Computed values

orthorhombic TiGeTe4 (Cmc2_1, orthorhombic)
functional: r2SCAN+rVV10 and r2SCAN
mean ε∞: 16.92